monoclinic AlInSb2 (Cm), +2% uniaxial strain along [010]; GGA-PBEsol; unit-cell parameter a: 21.77 Å; b lattice parameter: 4.171 Å; cell parameter along the c axis: 7.054 Å; crystal density: 6.304 g/cm3; mean nearest-neighbour (NN) spacing: 2.883 Å; minimum first-shell distance around Sb: 2.825 Å